crystal  symmetry  case  functional  remark  result
SiO2 on Si(001)  -  O atom (bonded to 2 Si at 1.60 to 1.67 Å with an angle of 156°; 3.5 Å from the defect's centre; 0.4 Å into the amorphous SiO2 from the interface) at a Si dangling bond (backed by three Si) (charge -1; 0.5 Å into the Si from the interface) in a stack  HSE06 ΔSCF  atoms' shifts narrowly missed their lab check; one small model of the interface  O 1s core-level shift (CLS) referenced to the same atom in the defect-free cell -0.61 eV
gas-phase conversion of Ta(CH3)3Cl2 to Ta(HCOO)(CH3)2Cl2 via protonolysis by HCOOH with release of CH4  -  -  CCSD(T)//ωB97X-D3(BJ)  the same calculation in ωB97M-V missed its lab check on transition metals' reaction enthalpies  enthalpy change of the reaction at 298 K -150.1 kJ/mol
4H-SiC  P63mc  Ag on Si's site, 4H polytype, charge -2, spin 1/2, on the hexagonal site of Si, about C1 symmetry, nucleus: C with 3 Si at 1.81 to 1.83 Å and 1 Ag at 2.14 Å, 3.44 Å from the atom with the most spin  r²SCAN on HSE06 geometries  in a test radical the isotropic part was over 25% off the all-electron value  ¹³C Fermi contact term a 38.1 MHz; ¹³C anisotropic hyperfine parameter b (A∥ = a + 2b) 22.7 MHz
hydroxylated m-HfO2(-111) slab with 2.3 singly coordinated and 2.3 bridge-bonded OH groups per nm² of surface  -  C atom (bonded to 3 H and C; one of 6 alike) of intact adsorbed 2,2,6,6-tetramethyl-3,5-heptanedione (enol), coverage 0.57 × 10¹⁴ cm⁻²  HSE06 ΔSCF on r²SCAN+rVV10 geometries  its lab check passed, but had no case like this; at best metastable, as a reacted form is lower  C 1s binding energy (referenced to the vacuum level of the adsorbate-free surface, calibrated to one measured line) 290.16 eV